Task: estimate the LAK ΔSCF on r2SCAN geometries result for the metal atom (of those within 4 Å) whose 1s level changes most at interstitial H (charge +1) in low-density non-crystalline InGaZnO4 (mass density 5.24 g/cm³) (remark: not checked against measurements; a learned potential made the glass; some sites aren't minima in HSE06).
Answer: Ga 2p binding energy shift scatter (1σ, 11 sites where the selected atom is Ga) 0.24 eV